crystal	space group	system	theory	mean electron mass [m_e]
orthorhombic MgSiN₂	No. 33	(010) plane strained biaxially by +2%, remaining dimensions unchanged	r2SCAN meta-GGA	0.35
AlPN₂	-	ultrathin sheet, in-plane strain: -0.8%, biaxial	r2SCAN meta-GGA	0.31
PbAl₂HfO₆	No. 123	-	r2SCAN meta-GGA	0.56
GeSiO4	Cc	-	DFT (PBEsol)	0.57